Simulation summary

At the rev-vdW-DF2//r2SCAN+rVV10 level, the reaction O-WCl4* + N2H4 → O-WCl3(NHNH2)* + HCl (co-reactant's ligand exchange; following O-H* + WCl5 → O-WCl4* + HCl; the grafted W is bonded to one O and one OH of the surface) on α-cristobalite SiO2(101) with 4.9 single silanols per nm² (1.63 nm² cell) (remark: not checked against measurements; other bonds change too) shows a reaction energy (from the separated reactants to the separated products) of 0.01 eV, a reaction energy (from the separated reactants to the adsorbed products, before desorption) of -0.63 eV and a desorption energy of the gaseous product of 0.64 eV.
At the harmonic transition-state theory on optB88-vdW//rev-vdW-DF2 level, the reaction SiN(C(CH3)(NCH(CH3)2))(CH(CH3)2)* → iPr-amd* + Si* on Ni/Si-terminated NiSi(010) (axes b < a < c) (iPr-amd: N,N'-diisopropylacetamidinate) (remark: the same calculation in rev-vdW-DF2 missed its lab check on barriers; the surface itself rearranges) shows a log10 of the forward rate constant in s⁻¹ (200 °C) of 6.1, a log10 of the forward rate constant in s⁻¹ (300 °C) of 7.2, a log10 of the forward rate constant in s⁻¹ (400 °C) of 7.9 and a log10 of the backward rate constant in s⁻¹ (300 °C, per site at unit coverages) of 4.5.
According to LAK on r2SCAN geometries, an O atom (bonded to 3 In; 2.98 Å from the defect) at an O vacancy (charge +2; the missing O was bonded to 3 In; nearest metals In at 2.3 Å, In at 2.3 Å, In at 2.4 Å, Zn at 3.1 Å and In at 3.6 Å) in amorphous In-Zn-O with In:Zn = 2:1 (remark: such values missed their lab check; a learned potential made the glass) has a quadrupole coupling C_Q of ¹⁷O of 5.39 MHz.
According to r2SCAN + Landauer transport, the N-doped Σ7 (321)[-111] symmetric tilt grain boundary of bcc W (interstitial dopant, areal concentration 1.06×10¹⁸ m⁻²) (remark: this method missed its lab check on pure metals' clean boundaries; may not be converged) has a specific resistance added to the clean boundary's of 0.070 fΩ m², a specific resistance of 1.24 fΩ m², a mean electron reflection probability of 50.9 % and a Landauer conductance per area of 0.4087 ×10¹⁵ S/m².
At the r2SCAN molecular dynamics level, the recoil ejection of HfBr3 from the surface of initially bare amorphous HfO2, then modified (added HBr: 7.5 per nm²) (kick along the outward normal to the group HfBr3 as a whole, which has 2 Hf-Br and 1 Hf-O bonds to the surface and whose Hf lies 1.29 Å below the highest atom, 1.19 nm² cell at 0 K) (remark: not checked against measurements; may be off, as the trajectory didn't conserve energy well; a learned potential made the glass; the threshold for a recoil of one of its atoms alone could be quite different) shows a threshold recoil energy (at which the Hf leaves as HfBr3(OH)) of 3.43 eV.
According to r2SCAN on HSE06 geometries, F on O's site next to P on Si's site in ZrSiO4 (I41/amd) (charge +1, spin 1/2, about Cs symmetry, nucleus: Zr with 7 O at 2.11 to 2.27 Å and 1 F at 2.23 Å, 3.53 Å from the atom with the most spin) (remark: this charge is never the stable one; the isotropic part is numerically unsure by about 3 MHz; the isotropic part lacks core polarization; in a test radical the isotropic part was over 25% off the all-electron value) has an isotropic ⁹¹Zr hyperfine coupling a of -8.94 MHz.
At the PBEsol ΔSCF on r2SCAN+rVV10 geometries level, a C atom (bonded to 3 H and C; C-C 1.51 Å) of intact adsorbed Hf(NEtMe)4 on p(2×1)-O/Mo(110) (0.5 ML, threefold hollow) (coverage = 0.55/nm2) (remark: its lab check passed, but had no case like this; at best metastable, as a reacted form is lower) shows a core-level C 1s binding energy (from the Fermi level, calibrated to one measured line) of 284.15 eV.
At the rev-vdW-DF2 level, the gas-to-solid reaction forming one CoSi<sub>2</sub>(s) from CoH(PF<sub>3</sub>)<sub>4</sub>(g) and 2/3 Si<sub>3</sub>H<sub>8</sub>(g), with 4 PF<sub>3</sub>(g) and 19/6 H<sub>2</sub>(g) as by-products (remark: this method missed its lab check, putting depositions too far uphill) shows an electronic reaction energy of 0.19 eV, a reaction free energy with each gas at 1 bar (200 °C) of -3.68 eV, a reaction free energy with each gas at 1 bar (300 °C) of -4.40 eV and a reaction free energy with each gas at 1 bar (400 °C) of -5.12 eV.
According to PBEsol + harmonic transition-state theory on rescaled r2SCAN geometries and vibrations, migration of the O interstitial in ZrB<sub>2</sub> (zirconium boride) (P6/mmm) (along the fastest diffusion direction, in the (001) plane) (remark: not checked against measurements) has a log10 of the diffusivity in m²/s (100 °C) of -20.1, a log10 of the diffusivity in m²/s (400 °C) of -14.1, a log10 of the diffusivity in m²/s (800 °C) of -11.3, an activation energy of diffusion (Arrhenius slope at 400 °C) of 1.01 eV and a log10 of the diffusion prefactor D0 in m²/s (400 °C) of -6.5.
According to PBEsol ΔSCF on r2SCAN geometries, the Ni-In pair (Ni<sub>i</sub>–In<sub>Si</sub>) in Si (elemental silicon) (charge -1, atom: In with 4 Si at 2.53 Å and 1 Ni at 3.07 Å, part of the defect) (remark: such values missed their lab check, which had only other elements; one k-point can split like atoms by about 0.3 eV) has a core-level In 3d binding-energy shift (relative to In on Si's site at charge -1) of 0.06 eV.
At the DD-r2SCAN level, the S-Fe pair (S<sub>O</sub>–Fe<sub>Ga</sub>) in beta-gallium sesquioxide (most stable geometry for each charge state) (remark: the supercell may bias an open shell's anisotropy; not checked against measurements) shows a slope of the formation energy with tensile biaxial strain in the (001) plane (charge -1, Fermi level at the valence band top) of -202 meV/% and a slope of the formation energy with tensile strain under uniaxial stress along [100] (charge -1, Fermi level at the valence band top) of -17 meV/%.
At the r2SCAN with HSE06 band edges level, interstitial Fe in zinc-blende ZnS (F-43m) (remark: a lower state may be missing; a further charge may be stable) shows a lowest stable charge of 0.00 e.
At the harmonic transition-state theory on rev-vdW-DF2 level, dissociation of adsorbed N<sub>2</sub>H<sub>4</sub> into 2 adsorbed NH<sub>2</sub> on Rh(111) at a F precoverage of 11.9 nm⁻² (supercell area of 1.01 nm²) (remark: this method missed its lab check on clean surfaces' barriers; any barrier to entering the layer is left out) shows a log10 of the reaction probability per collision from the gas (300 °C, if the layer doesn't block it) of 0.0.
According to DFT (LDA), layered hexagonal (held flat) GaN with Lu on 33.3% of the cation sites (clamped to the wurtzite phase's (0001) plane at +3% biaxial strain, one quasi-random Ga32Lu16N48 cell) (remark: not checked against measurements) has a lattice constant a of 3.427 Å and a lattice constant c of 4.709 Å.
At the LAK on r2SCAN geometries level, GaAlAs<sub>2</sub>:Cd (P-4m2, 12.5% of Ga sites, [Cd] = 1.4×10²¹ cm⁻³) (atomically ordered alloy, neutral dopants on a regular lattice, r2SCAN cell of the dopant-free crystal, SOC off) (remark: not checked against measurements; the mass is rough, as the band is strongly mixed) shows a band velocity relative to the undoped band's (corrected for the array's band folding, at the Fermi surface) of 0.93.
According to RPBE//r2SCAN+rVV10, the etch step (*N)2SiF2 + HCl(g) + H2O(g) → (*N)SiClF2 + *NH + H2O(g) (HCl breaking the Si-N back bond, with H2O as the proton's relay; once the site has reacted with 1 HF; the site also has a dative bond to *NH2) on β-Si<sub>3</sub>N<sub>4</sub>(0001) with surface group densities of 6.0 nm⁻² for NH<sub>2</sub> and 6.0 nm⁻² for NH (cell area 1.50 nm²) (remark: not checked against measurements; a lower adsorbed state, with the proton already passed, may exist) has a co-adsorption energy of both molecules before reaction (negative if bound) of -0.47 eV.